First-principles data

Formula, Symmetry, System, Functional, Remark, Result, experimental value
Li₂Ag, P6/mmm, -, PBEsol, -, density of states within about 0.2 eV of the Fermi level 0.364 states/eV per atom; mean Fermi velocity 7.908 10⁵ m/s; shear modulus (Hill average) 15.28 GPa; Young's modulus (Hill average) 40.33 GPa; elastic constant C11 54.14 GPa; elastic constant C12 26.74 GPa, -
LaMn₄Cu, Amm2, -, PBE, -, formation energy 0.30 eV/atom, -
15R-silicon carbide, R3m, -, PBEsol, -, computed smallest direct gap 3.160 eV, "SiC (3C, F-43m): smallest direct gap 6.0 eV (298 K)"
hcp niobium, P6₃/mmc, -, LDA, without LO-TO splitting, highest zone-center phonon frequency 246 cm-1, -
CdAl₂Se₂Te₂, C2, -, SevenNet-0 (machine-learned potential), -, bulk modulus 27 GPa, -
Ta4Co6RhCu, Cm, at 3 GPa, PBEsol, -, longest distance from Ta to its first shell of neighbours 2.946 Å; change in volume -1.107 %, -
ZrSnSe₄, -, "2D slab, -0.8% biaxial strain in its plane", PBEsol, -, "density of states within about 0.2 eV of the Fermi level 0.201 states/eV per atom; energy relative to the unstrained cell 1.301 meV/atom; mean in-plane stress, positive in tension -0.605 N/m", -
aluminium chloride (AlCl₃), Pm-3m, -, PBE, -, formation energy -1.25 eV/atom, "AlCl3 (monoclinic, C2/m): formation enthalpy -704 kJ/mol (298.15 K)"
Mg₂HfGeO₆, R3, +2.25% biaxial strain in the (0001) plane, HSE06@PBE, -, computed band gap 4.99 eV, -
Ga3AlN4, Pm, "-3% biaxial strain in the (001) plane, other dimensions held", RPBE, -, hole mass (harmonic mean over directions) 0.603 m_e, -
TiMoN2, P4/mmm, -, WC, -, density of states within about 0.2 eV of the Fermi level 0.567 states/eV per atom; mean Fermi velocity 5.505 10⁵ m/s, -
Ge₅SiN₈, F-43m, "+1.5% uniaxial strain along [001], other dimensions held", PBE, -, "energy relative to the unstrained cell 2.505 meV/atom; uniaxial stress, positive in tension 5.402 GPa", -
HfTaO4, P-4m2, -, PBE, -, formation energy -2.89 eV/atom, -
Cd₂SSe, R-3m, -, PBEsol, -, density 6.626 g/cm³; mean distance to the nearest neighbour 2.743 Å; lattice constant a 3.900 Å; lattice constant c 19.16 Å; mean distance from the Cd site to its 6 nearest neighbours 2.761 Å, -
AgP2BiSe6, -, sheet, PBE, -, mean electron effective mass 0.20 m_e, -
TiRu₂Al, Fm-3m, on the lattice of TiNi2Al, MACE-MPA-0 (machine-learned potential), -, bulk modulus 354 GPa, -
WNbCo₆, P4/mmm, -, r2SCAN+rVV10, doubtful: it includes the strain energy of another functional's geometry, formation energy 0.05 eV/atom, -
Sn3SSe2, Immm, -, PBEsol, doubtful: it includes the strain energy of another functional's geometry, formation energy -0.44 eV/atom, -
rhombohedral Bi, R-3m, at 1.5 GPa, PBE, -, lattice constant a 4.550 Å; lattice constant c 11.77 Å; density 9.863 g/cm³; mean distance to the nearest neighbour 3.095 Å; shortest distance from Bi to its first shell of neighbours 3.095 Å; longest distance from Bi to its first shell of neighbours 3.095 Å, "Bi (R-3m) at ambient pressure: density 9.78 g/cm³; Bi (trigonal, R-3m) at ambient pressure: a = 4.546, c = 11.862 Å"
KScHf2O6, C2/m, -, MACE-MPA-0 (machine-learned potential), -, lowest optical phonon at the zone centre (negative if imaginary) -52.88 cm⁻¹, -
Fe3CoB2, Fmm2, -1.6% biaxial strain in the (010) plane, LDA, -, longest distance from B to its first shell of neighbours 2.108 Å; strain normal to the (010) plane 1.243 %, -
diiron silicide (Fe₂Si), P6₃/mmc, at 3 GPa, PBEsol, -, net magnetic moment 1.03 μB/atom, -
In₅GaSb₆, C2/m, +2.4% shear strain between [010] and [001], PBEsol+D3, doubtful, density of states within about 0.4 eV of the Fermi level 0.542 states/eV per atom, -
W₃MoS₇Te, -, "2D slab, -2.4% biaxial strain in its plane", r2SCAN, doubtful, mean electron effective mass 0.73 m_e, -